DFT results

Q: What does hybrid DFT (HSE06) give for the (100) surface plane of orthorhombic Ti5Si (space group Cmmm) (7.8 Å film) (remark: doubtful: it includes the strain energy of another functional's geometry)?
A: The surface energy is 1.85 J/m2.

Q: What does AM05 give for gamma-MoC?
A: The density of states within about 0.4 eV of the Fermi level is 0.236 states/eV per atom.

Q: What does hybrid DFT (HSE06) give for the (101) surface plane of tetragonal TaPt (space group P4/mmm) (18.4 Å film)?
A: The calculated band gap is 0.00 eV.
As measured, bulk TaPt (phase not stated) has a band gap of 0 eV (a metal, no gap).

Task: estimate the rMS-RPBEl result for the (010) surface plane of monoclinic Hg3S2Se (space group Cc) (12.7 Å film).
Answer: ionization energy 5.32 eV

Q: What does DFT (PBEsol) give for monoclinic V2IrTe6 (space group C2/m)?
A: The lowest optical phonon at the zone centre (negative if imaginary) is 68.30 cm⁻¹.

Task: estimate the PET-OMat-S (machine-learned potential) result for Ti-site Fe in tetragonal TiAu2 (space group I4/mmm) (1 in 9).
Answer: substitution energy 1.87 eV

Task: estimate the DFT (PBEsol) result for monoclinic Sr3Zn6Al3Si2Ge (space group C2).
Answer: volume 19.3 Å³/atom

Task: estimate the BLYP result for hexagonal CaNiCu4 (space group P-6m2).
Answer: density of states within about 0.4 eV of the Fermi level 0.374 states/eV per atom

Task: estimate the DFT (r2SCAN) result for Zr4Ti4CuAg3 (space group Cm).
Answer: mean distance from Ag to its 12 nearest neighbours 2.987 Å and mean distance from Cu to its 12 nearest neighbours 2.964 Å

Task: estimate the MACE-MPA-0 (machine-learned potential) result for CsRbCd2Sb2 (space group P4mm).
Answer: bulk modulus 17 GPa

Task: estimate the DFT (r2SCAN) result for a neutral Sn vacancy (7-fold site) in rhombohedral Zr2Ni3Sn2 (space group R3m) (28-atom cell, from the pure elements).
Answer: defect formation energy 2.06 eV

Task: estimate the HSEsol result for the (11-20) surface plane of hexagonal SrPtAs (space group P-6m2) (4.3 Å film) (remark: doubtful).
Answer: density of states within about 0.2 eV of the Fermi level 0.515 states/eV per atom

Q: What does r2SCAN+D3(BJ) give for a neutral Ta vacancy in trigonal TaWS2Se2 (space group P3m1) (24-atom cell, from the pure elements)?
A: The defect formation energy is 4.34 eV.

Task: estimate the TASK result for AlBr4 (space group P-1).
Answer: calculated widest gap near the Fermi level 2.825 eV and calculated gap between filled and empty levels 2.825 eV

Task: estimate the DFT (r2SCAN) result for orthorhombic TiRh2Al8 (space group Immm).
Answer: density of states within about 0.4 eV of the Fermi level 0.328 states/eV per atom

Q: What does DFT (r2SCAN) give for orthorhombic Sr3Al2Ge2 (space group Immm)?
A: The volume is 28.3 Å³/atom.

Task: estimate the r2SCAN+SOC result for a neutral As vacancy in Y8As3Te4Se (space group R-3m) (32-atom cell).
Answer: density of states within about 0.4 eV of the Fermi level 0.424 states/eV per atom

Task: estimate the r2SCAN-L result for WPt5 (space group Cmmm).
Answer: calculated band gap 0.00 eV

Task: estimate the RPA@r2SCAN result for hexagonal VW3B8 (space group P6/mmm).
Answer: energy of formation -0.22 eV/atom

Q: What does PET-OMat-S (machine-learned potential) give for tetragonal IrPt4Ni5 (space group P4/mmm)?
A: The elastic constant C44 is 117.3 GPa, the Poisson's ratio (Hill average) is 0.319, the longitudinal speed of sound in a polycrystal is 4.629 km/s, the transverse speed of sound in a polycrystal is 2.389 km/s and the elastic Debye temperature is 337.2 K.

Task: estimate the hybrid DFT (HSE06) result for Ta-site Sb (site 2 of 2) in hexagonal Ta3CrSe8 (space group P-6m2) (1 in 9) (remark: not the ground state; doubtful).
Answer: net spin moment of the cell 12.9 μB

Q: What does DFT (PBEsol) give for the (110) surface plane of chalcopyrite CuGaTe2 (space group I-42d) (4.2 Å film)?
A: The mean distance to the nearest neighbour is 2.526 Å, the distance between the film's outermost nuclei is 2.871 Å and the shortest distance between two atoms is 2.492 Å.

Task: estimate the DFT (r2SCAN) result for the (010) surface plane of orthorhombic LaGaSe2 (space group Pmc21) (11.6 Å film).
Answer: calculated band gap 0.74 eV

Q: What does SCAN give for tetragonal KHBr2 (space group I4/mcm)?
A: The calculated smallest direct gap is 5.071 eV.